First-principles data

Calculations on ZrTi$_{3}$Si$_{4}$ (Pm) with LDA yield a DOS within ~0.2 eV of E$_{F}$ of 0.308 states/eV per atom.

With PBE+D3(BJ), we obtain for InGaSe$_{2}$ (P-6m2) a frequency of the lowest Γ-point optical mode (negative values denote imaginary frequencies) of 18.06 cm⁻¹.